We ran r²SCAN+rVV10 on an unsupported 6-cation-layer HfO2 (010) slab cleaved from the antipolar Pbca phase (Miller indices referred to a 10.0 × 5.2 × 5.0 Å cell, clean surface) (remark: not checked against measurements) and found that its bond length averaged over cation layer 1 as counted from each of the two surfaces is 2.047 Å, its bond length averaged over cation layer 2 as counted from each of the two surfaces is 2.123 Å and its bond length averaged over cation layer 3 as counted from each of the two surfaces is 2.131 Å.
When a free-standing (100) film of 6 cation layers cut from monoclinic (P21/c) ZrO2 (with 2 HCl taken up on each face per 28 Å² cell) is calculated with r²SCAN+rVV10 (remark: not checked against measurements), the bond length averaged over cation layer 1 as counted from each of the two surfaces is 2.230 Å, the bond length averaged over cation layer 2 as counted from each of the two surfaces is 2.145 Å and the bond length averaged over cation layer 3 as counted from each of the two surfaces is 2.144 Å.
When a free-standing (-101) slab of monoclinic (P21/c) Hf0.5Zr0.5O2 with 8 cation layers (alternating Hf/Zr layers, 2 substitution(s) of 2 F for one O per 35 Å² cell on each side) is calculated with r²SCAN+rVV10 (remark: not checked against measurements), the bond length averaged over cation layer 1 as counted from each of the two surfaces is 2.052 Å, the bond length averaged over cation layer 2 as counted from each of the two surfaces is 2.124 Å, the bond length averaged over cation layer 3 as counted from each of the two surfaces is 2.131 Å and the bond length averaged over cation layer 4 as counted from each of the two surfaces is 2.133 Å.
When a free-standing (01-11) film of 3 cation layers cut from hexagonal (P-3m1) La2O3 (indexed on a 3.9 × 3.9 × 6.1 Å cell, bare) is calculated with r²SCAN+rVV10 (remark: not checked against measurements), the bond length averaged over cation layer 1 as counted from each of the two surfaces is 2.408 Å and the bond length averaged over cation layer 2 as counted from each of the two surfaces is 2.449 Å.
We ran r²SCAN+rVV10 on a free-standing (11-20)-cut membrane of corundum-structured Ga2O3 (R-3c) comprising 4 cationic layers (Miller indices referred to a 5.0 × 5.0 × 13.4 Å cell, clean surface) (remark: not checked against measurements; it may have no barrier to the lower form; only metastable) and found that its ⟨d_bond⟩ in cation layer 1 from the higher-E_vac face is 1.938 Å, its ⟨d_bond⟩ in cation layer 2 from the higher-E_vac face is 1.983 Å, its ⟨d_bond⟩ in cation layer 3 from the higher-E_vac face is 1.966 Å and its ⟨d_bond⟩ in cation layer 4 from the higher-E_vac face is 1.931 Å.
When a free-standing (0001) film of 7 cation layers cut from α (corundum, R-3c) Al2O3 (indexed on a 4.8 × 4.8 × 13.0 Å cell, 2×2 cell, bare) is calculated with r²SCAN+rVV10 (remark: not checked against measurements), the bond length averaged over cation layer 1 as counted from each of the two surfaces is 1.798 Å, the bond length averaged over cation layer 2 as counted from each of the two surfaces is 1.901 Å, the bond length averaged over cation layer 3 as counted from each of the two surfaces is 1.902 Å and the bond length averaged over cation layer 4 as counted from each of the two surfaces is 1.898 Å.
When a (0001) slab in vacuum with 3 cation layers cleaved from bulk wurtzite ZnO (space group P6_3mc) (2×2 cell, with 1 × (O²⁻ added on the positive face and O²⁻ taken off on the negative face) per 36 Å² cell) is calculated with r²SCAN+rVV10 (remark: not checked against measurements), the average bond distance in metal layer 1 counting from the positively polarised surface is 1.988 Å, the average bond distance in metal layer 2 counting from the positively polarised surface is 1.977 Å and the average bond distance in metal layer 3 counting from the positively polarised surface is 1.900 Å.
When a free-standing (001) film of 2 cation layers cut from anatase (I41/amd) TiO2 (bare) is calculated with r²SCAN+rVV10 (remark: not checked against measurements), the bond length averaged over cation layer 1 as counted from each of the two surfaces is 1.868 Å.